Simulation summary

Crystal, Space group, Functional, Direction-averaged optical dielectric constant, Static refractive index n(0) averaged over directions
rhombohedral silver lanthanum telluride (AgLaTe₂), "R3̄m, No. 166", DFT (PBEsol), 12.26, 3.501